First-principles data

anatase TiO2 (I41/amd), interstitial H, with the pure elements as reservoirs; r2SCAN with HSE06 band edges (remark: not checked against measurements); E_form (EF at midgap) -1.24 eV; stable charge state q at midgap EF 1 e
bare CoSi2(111) slab whose topmost trilayer is Si–Co–Si, F atom (bonded to Si of the surface) of reacted CF (split into C (on Si) and F (on Si)), adsorbed at a surface density of 0.91 × 10¹⁴ per cm²; r2SCAN on r2SCAN+rVV10 geometries (remark: other products may be lower); ground-state Bader charge of F -0.86 e; q_Bader(F) with the core hole (hole charge included) -0.08 e; Bader electron gain ΔN of the adsorbate in response to core ionization (overestimates the transferred charge) 0.25
clean ruthenium (0001) surface, reaction RuCp2 → C10H9Ru* + H* (dissociative adsorption), 1.01 nm² surface cell; r2SCAN+rVV10 (remark: this method missed its lab check on barriers); activation barrier relative to the adsorbed state 0.21 eV; ΔE‡ measured from the infinitely separated reactants -1.10 eV; ΔE‡_rev 0.87 eV; overall reaction barrier, maximum energy rise from any state to a subsequent state 0.21 eV
the reactant complex of the gas-phase reaction Al(CH3)3 + SiH(NH2)3 → AlH(CH3)2 + Si(CH3)(NH2)3, singlet; second reactant: a molecular model of a hydride on nitride; surface modeled: silicon nitride; ωB97M-V//ωB97X-D3(BJ) (remark: not checked against measurements); relative enthalpy ΔH at 298 K (isolated reactants taken as zero) -95.6 kJ mol⁻¹
electron-attachment-induced fragmentation of vapor-phase IrF3(NH2) into IrF2(NH2)⁻ and neutral F; PBE0-D3(BJ)//ωB97X-D3(BJ) (remark: not checked against measurements); thermochemical threshold Eth(0 K) 1.72 eV
MoO2Cl2⁻ formation by DEA to MoO2Cl2(py) with loss of pyridine in the gas phase, py: pyridine; B2GP-PLYP-D3(BJ)//ωB97X-D3(BJ) (remark: not checked against measurements); thermochemical threshold Eth(0 K) -1.49 eV
Si2Cl6 adsorbed on α-cristobalite SiO2(101) with 4.9 Si-CH3 per nm², coverage 0.61 per nm², intact; ωB97M-V//r2SCAN+rVV10 (remark: not checked against measurements); E_slab+ads − E_slab − E_ads,free -0.45 eV
single Co atom inserted into an organosilicate glass network (SiCOH) with a 2:3 ratio of methyl groups to Si atoms, charge state -1, averaged over the lowest-energy site in each cell; DFT (r2SCAN) (remark: the glass is a bond-switching model); Bader effective charge of Co, positive for electron loss 0.35 e; N↑ − N↓ 2 μ_B
hydroxyl-covered (0001) face of alpha-Al2O3 with 15.3 bridged OH groups/nm², band of the O-H stretch of hydrogen-bonded OH bonded to two Al (the lower in wavenumber of 2 such; one mode per cell) at the reacting site after the step O-H* + SiMe3(NMe2) → O-SiMe3* + HNMe2, cell area 1.4 nm²; r2SCAN+rVV10 (remark: the product may have lower forms); mean length of the bonds involved in the stretch 0.965 angstrom; bond-parallel Cartesian force constant k∥ between the two bonded atoms 46.6 eV/Å²; HB length (H...O) 2.00 angstrom
Si(100)-(2×1), with one F on each dimer atom, etch step F2(g) → F (on a further Si) + F (on its neighbour Ge and a further Si), with the surface's Ge-Si parted (the first reaction of F2 near the Si-Ge back bond of (*Ge)(*Si)SiF2; once the site has reacted with 1 F2; Ge in place of one of the site's Si neighbours), 1.18 nm² cell; r2SCAN+rVV10 (remark: not checked against measurements); ΔE_ads before reaction (negative if bound) -0.18 eV; E(product) − E(separated reactants) -5.76 eV
amorphous multicomponent oxide with In, Ga and Zn cations in a mole ratio of 1:1:2, H atom (neighbours Zn at 1.68 Å (which has 3 O), Zn at 1.77 Å (3 O), In at 2.25 Å (4 O); nearest O at 2.73 and 2.90 Å) at an O vacancy holding one H (charge +1; as H on metal; the missing O was bonded to 1 In, 1 Ga and 2 Zn; nearest metals Zn at 2.0 Å, Zn at 2.0 Å, In at 2.2 Å, Ga at 2.5 Å and Zn at 3.4 Å); HSE06 on r2SCAN geometries (remark: such values missed their lab check, which had only other elements; a learned potential made the glass); ²H quadrupole coupling constant C_Q -0.042 MHz; asymmetry ηQ of the quadrupole coupling tensor 0.52
pristine copper (111) substrate, C atom (bonded to 3 H and S) of intact adsorbed MeSH, adsorbed at a surface density of 1.14 × 10¹⁴ per cm²; RPBE ΔSCF on r2SCAN+rVV10 geometries (remark: not checked against measurements); core-level C 1s binding-energy shift (relative to C bonded to 3 H and S in gaseous MeSH, after adding the adsorbate-free surface's work function) -1.60 eV
Al3Sc (Pm-3m), freestanding 1.18-nm-thick (111)-oriented thin film, 5 layers of atoms, upper face decorated with ordered oxygen adatoms at an areal density of 3.5 nm⁻²; PBEsol on rescaled r2SCAN geometries (remark: this method missed its lab check on elements' work functions); work function Φ averaged over both faces 4.29 eV
atomic N adlayer on Si-terminated NiSi2(111), surface cell area 1.15 nm²; optB88-vdW//rev-vdW-DF2 (remark: not checked against measurements; the surface itself rearranges; lies above a mixture of thinner and denser layers in rev-vdW-DF2; may be far too high, as forms that rebuild the surface were set aside); average formation energy per adsorbate at a coverage of 3.5 nm⁻², relative to gas-phase N2 -0.01 eV; average formation energy per adsorbate at a coverage of 7.8 nm⁻², relative to gas-phase N2 -0.30 eV
clean GaN(0001)-2×2 with Ga adatoms, band of the bend of OH bonded to Ga (one mode per cell) at the reacting site after the step H2O(g) → OH* + H* (at an adatom and the nearest rest atom (bare Ga and bare Ga)), cell area 1.0 nm²; DFT (PBEsol) (remark: not checked against measurements; the product may have lower forms); absolute IR intensity A per cell (E-field perpendicular to the surface) 24 km/mol
the gas-phase dissociative ionization e⁻ + ZrCl2(OH) → ZrCl2⁺ + OH + 2 e⁻; B2GP-PLYP-D3(BJ)//ωB97X-D3(BJ) (remark: not checked against measurements); thermochemical threshold Eth(0 K) 12.95 eV
gaseous Ga(dmae), name: (2-dimethylaminoethoxo)gallium; binary-encounter-Bethe (BEB) theory on Hartree-Fock orbitals with an ωB97M-V threshold (remark: not checked against measurements); total electron-impact ionization cross section at 8 eV 0.00741 Å²; total electron-impact ionization cross section at 10 eV 0.526 Å²; total electron-impact ionization cross section at 12 eV 1.16 Å²; total electron-impact ionization cross section at 15 eV 2.51 Å²; total electron-impact ionization cross section at 20 eV 5.69 Å²; total electron-impact ionization cross section at 30 eV 10.8 Å²
adsorbed C2H5 on Ni–Si-terminated NiSi(010) (lattice constants ordered b < a < c); optB88-vdW//rev-vdW-DF2 (remark: the same calculation in rev-vdW-DF2 missed its lab check); energy of formation from CH4(g) and H2(g) 0.34 eV
film of Al2O3 on SiO2-covered Si(001), O atom (bonded to 1 Si at 1.59 Å and 1 Al at 1.71 Å with an angle of 114°; 2.2 Å into the amorphous SiO2 from the SiO2/Al2O3 interface nearest the channel's lower face) in a stack; HSE06 ΔSCF (remark: atoms' shifts narrowly missed their lab check; one small model of the interface); O 1s XPS chemical shift referenced to the mean line in the interior of the amorphous SiO2 above the channel -1.32 eV
surface step CHOH(ads) → COH(ads) + H(ads) on CsCl-structured RuSi(110) with mixed Ru/Si termination; RPBE//rev-vdW-DF2; intrinsic activation energy of the surface step, from the adsorbed reactant 0.87 eV
α-SnO, interstitial ruthenium atom (Ru_i); r2SCAN+rVV10; Bader charge on Ru for defect charge state q = +2 -0.05 e; Bader charge on Ru for defect charge state q = +1 -0.37 e
a-Ga-Zn-O (cation ratio Ga:Zn = 1:5), O atom (bonded to 3 Zn; 3.19 Å from the defect) at an O vacancy holding one H (charge -1; as H on metal; the missing O was bonded to 4 Zn; nearest metals Zn at 1.7 Å, Zn at 2.1 Å, Zn at 2.2 Å, Zn at 2.7 Å and Ga at 3.1 Å); DFT (r2SCAN) (remark: not checked against measurements; a learned potential made the glass; it may ionize in a larger cell; metals trap two of the electrons, and in HSE06 such forms are almost never as stable as charge +1; without the cell's charged background, about 0.2 eV higher per unit of positive charge; with the core hole its sign may differ); initial-state O 1s core-level binding energy shift relative to the O average in the defect-free film -0.76 eV; initial-state O 1s core-level binding energy shift relative to the same atom in the defect-free structure -0.04 eV
interstitial hydrogen in amorphous InGaZnO4 quenched at 270 K/ps, sample of 30 electron-trapping sites, Fermi energy at the conduction band edge; HSE06 (relaxed in HSE06) (remark: a learned potential made the glass); site fraction with stable q = +1 100 %
gas-phase dissociative electron attachment e⁻ + EtCpH → C7H9⁻ (SMILES C[CH]C1=CC=CC1) + H, parent molecule: 1-ethylcyclopentadiene; PBE0-D3(BJ)//ωB97X-D3(BJ) (remark: not checked against measurements); thermochemical threshold Eth(0 K) 2.72 eV
t-phase ZrO2 (P42/nmc) with 6.25% Sr (cation-site basis) and 3.12% compensating O vacancies (O-site basis), Zr30Sr2O62 SQS supercell, one configuration, matched to the polar phase's (111) plane at 0% biaxial strain, own lowest-energy orientation; DFT (r2SCAN) (remark: not checked against measurements); shortest edge length of the pseudo-cubic unit cell 5.113 angstrom; intermediate pseudocubic lattice constant 5.145 angstrom; long-axis lattice parameter of the pseudocubic cell 5.221 angstrom
nitrogen vacancy located in the (21-30) 180° domain wall of wurtzite-structure AlN, wall: IDB*, kink spacing: 2½ cells, step: motion of these kinks, biaxial strain normal to polar axis: -2%, defect charge: +1, wall area per defect: 81 Å²; HSE06 on r2SCAN+rVV10 geometries (remark: not checked against measurements; uncorrected for its images' field, which can attract the wall); defect–domain-wall binding energy (positive = attractive) 0.267 eV; abs(ΔE) between the two domains 0.000 eV
m-ZrO2, O vacancy, O site with CN = 3, q = +2, defect conc. 1E20/cm3, excl. free-carrier scattering, direction-averaged; PBEsol (partly with r2SCAN force constants) + T-matrix and Boltzmann transport (remark: the same calculation in r2SCAN missed its lab check on dopants that give free carriers; the defect's scattering is probably a little low; the host's anharmonic force constants fit less well than usual; a lower structure may have been missed; this charge state may not be the stable one); lattice thermal conductivity (T = 300 K, boundary mean free path Λb = 20 nm) 4.50 W m⁻¹ K⁻¹; lattice thermal conductivity (T = 300 K, boundary mean free path Λb = 100 nm) 6.41 W m⁻¹ K⁻¹; lattice thermal conductivity (T = 300 K, boundary mean free path Λb = 1000 nm) 8.36 W m⁻¹ K⁻¹
H-covered 4H-SiC(0001) with bilayer steps, apart from the reacting sites, reaction Cl* + H* → HCl(g) (recombinative desorption) at an atom of a step's edge and the lower terrace's nearest (C-Cl and Si-H), 2.62 nm² surface cell; rev-vdW-DF2//r2SCAN+rVV10 (remark: not checked against measurements); net reaction energy to the desorbed, separated products 2.53 eV; E_rxn, adsorbed final state, no desorption 2.33 eV; energy cost of desorbing the gaseous product from the surface 0.19 eV
solid-state W(C2HF6P)(CO)5 whose C2HF6P unit is written FC(F)(F)PC(F)(F)F in SMILES, 2 formula units per primitive cell of the P-1 molecular crystal; rev-vdW-DF2 (remark: this method missed its lab check on differences between like compounds; this functional's sublimation energies depend on the pseudopotentials); ΔE_sub (static, no vibrations) 88.1 kJ mol⁻¹; ΔH_sub(298 K) 82.5 kJ mol⁻¹; crystal dissociation energy into unrelaxed monomers 90.7 kJ mol⁻¹; energy change on relaxing an isolated molecule from its crystal geometry -2.6 kJ mol⁻¹
gaseous Zr(SMe)4⁻, doublet, anion of: tetrakis(methanethiolato)zirconium; ωB97X-D3(BJ); zero point energy (ZPE) 4.220 eV
loss of one H atom from adsorbed N(CH3)2 to the surface, forming CH3NCH2* and H*, on Si-terminated WSi2(112) in the tetragonal phase; optB88-vdW//rev-vdW-DF2 (remark: the same calculation in rev-vdW-DF2 missed its lab check); intrinsic activation energy of the surface step, from the adsorbed reactant 1.19 eV
reactant complex of the gas-phase reaction HfCpCl3 + C6H5OH → Hf(OC6H5)CpCl2 + HCl, singlet; second reactant: a molecular model of a phenolic hydroxyl; surface modeled: an oxidised carbon mask, or a resist; ωB97X-D3(BJ); distance between the Hf and Cl atoms whose bond is broken in the reaction 2.44 angstrom; Hf-Cl MBO (bond broken on reaction) 0.88; distance between the H and O atoms whose bond is broken in the reaction 0.97 angstrom; H-O MBO (bond broken on reaction) 0.90; d(Hf–O) for the bond formed by the reaction 2.40 angstrom; Mayer bond order (MBO) of the Hf–O bond created during the reaction 0.29